compound  space group  case  method  result
V4OF11  C2  -  r2SCAN+U  O atomic magnetic moment μ(O) 0.18 μ_B
AsTe2  Pnma  -  r2SCAN+rVV10  lightness (L*) 76; CIE 1976 a* coordinate 2; yellowness (b*) -3; CIELAB chroma 3
In3Au2Ca2  C2/m  -  r²SCAN  hyperbolic window width 0.00 eV; mean imaginary dielectric constant ε₂ due to interband transitions at wavelengths of 800 to 2500 nm 41
AuF  Pnma  -  r2SCAN+rVV10  ratio of bulk modulus to shear modulus 2.41; longitudinal elastic wave velocity (vl) 2.50 km s⁻¹; transverse acoustic velocity 1.29 km s⁻¹; average sound velocity 1.45 km s⁻¹; Debye temperature TD 176 K; minimum lattice thermal conductivity 0.47 W m-1 K-1
AcCeTl2S4  P2/m  -  r2SCAN+rVV10  ΔEf -1.7 eV per atom
Sn2CrLa6S14  P1  -  r²SCAN  elastic stiffness C24 -0.9 GPa; elastic stiffness C25 4.3 GPa; elastic stiffness C26 -1.6 GPa; elastic stiffness C34 0.7 GPa; elastic stiffness C35 -0.9 GPa; elastic stiffness C36 0.6 GPa
TiIr2Ge  I4/mmm  -  r²SCAN  first-neighbor distance r(Ir–Ge) 2.70 Å; first-neighbor distance r(Ir–Ti) 2.70 Å
SnMnBa2Te5  Cmc21  119Sn Mössbauer resonance  r2SCAN+rVV10  δ(Sn) relative to CaSnO3 or SnO2 1.99 mm/s; Sn quadrupole splitting -0.33 mm/s; electric field gradient Vzz at Sn 3.71 ×10²¹ V/m²; quadrupole asymmetry parameter for tin 0.61